1. bare Ru(0001), full inhibitor layer of HCOOH (bound by HCOOH → CHO2* + ½ H2), 1.57 nm² cell, 7.6 molecules per nm²: r2SCAN+rVV10 mean d_O-Ru at the adsorbate-surface interface 2.08 Å, average Bader charge on each molecule's largest adsorbed fragment -0.57 e, change in the surface-normal dipole moment per cell compared with the uninhibited surface, positive if its positive end is on the vacuum side 1.25 e Å